DFT results

compound  space group  functional  result
orthorhombic Na2ZnH4  Pnma  HSE  theoretical energy band gap 4.65 eV
tetragonal AgPdO2  I4122  r²SCAN  formation energy from the elements -0.37 eV per atom
hexagonal Ca10V3O12(PO4)3F2  P-6  r²SCAN  r2SCAN Eg w/o SOC 4.21 eV
NaBiMoReO8  I-4  r2SCAN+U shifted to the HSE06 gap  long-wavelength refractive index 2.44; clamped-ion dielectric permittivity ε(∞) 5.98; real refractive index (589 nm) 1.91; long-wavelength Δn 0.339; birefringence value (Δn) at λ = 589 nm 0.651; threshold energy for direct absorption of 1 per micrometer 1.72 eV
hexagonal La6RhIn2  P-62m  r²SCAN  nearest-neighbour La–Rh distance 2.93 Å; nearest-neighbour La–In distance 3.42 Å
monoclinic In2TiF8  C2/m  r2SCAN+U+rVV10  mass per unit volume 4.26 g/cm3
monoclinic La6SiSe2S3  C2/m  r2SCAN+rVV10  L* (CIELAB colour) 57; a* (CIELAB colour) 5; CIE 1976 b* coordinate 6; chroma C* 8
trigonal Hf2Ni4ZnIn  P-3m1  r²SCAN  bare conduction-electron plasma energy Ep 4.68 eV; minimum Drude plasma frequency over polarization directions 4.40 eV; lowest plasmon energy 14.16 eV; negative of the ratio of the real to the imaginary part of the permittivity at 633 nm 0.03; percentage of solar radiation absorbed by an opaque slab 45 %; luminous transmittance of a 10 nm thick film 35 %
CaPd2Sn  P63/mmc  r²SCAN  plasma frequency 6.13 eV; root-mean-square Fermi velocity 7.59 ×10⁵ m/s; ρ·λ 10.5 ×10⁻¹⁶ Ω m²; lowest plasma frequency ωp 4.83 eV; maximum plasma frequency 6.69 eV; ρλ along the most favorable axis 9.04 ×10⁻¹⁶ Ω m²
rhombohedral Zr2Cu2Zn15  R-3m  r²SCAN  imaginary part of the interband dielectric function at 3 eV 22; imaginary part of the interband dielectric function at 5 eV 7.9
V6Mn5Ge  Immm  r²SCAN  average partial charge on vanadium by Bader partitioning 0.62 e; average partial charge on manganese by Bader partitioning -0.51 e; average partial charge on germanium by Bader partitioning -1.22 e
monoclinic Y2NiGe  P21/m  r²SCAN  density of states at the Fermi energy 0.26 per eV per atom
CoRh2Ir2  Immm  r²SCAN  formation energy from the elements 0.01 eV per atom
La2SiCl2  R-3m  r2SCAN+rVV10  electron effective mass for density of states calculations 1.5 mₑ; NC (300 K) 4.6e+19 cm^-3; energy separation between the two lowest conduction bands 1.66 eV; mh 1.9 mₑ; hole DOS effective mass 4.5 mₑ; 300 K effective density of valence-band states NV 2.4e+20 cm^-3
dittmarite-type KNiPO4·H2O  -  r2SCAN+U shifted to the HSE06 gap  long-wavelength refractive index 1.63; clamped-ion dielectric permittivity ε(∞) 2.66; real refractive index (589 nm) 1.64; long-wavelength Δn 0.020; birefringence value (Δn) at λ = 589 nm 0.021; Abbe number (νd) 64
monoclinic Ba2ThTiS6  C2/m  r2SCAN+rVV10  avg. Bader vol. (Ba) 27.4 Å^3; avg. Bader vol. (Th) 20.0 Å^3; avg. Bader vol. (Ti) 8.8 Å^3; avg. Bader vol. (S) 29.2 Å^3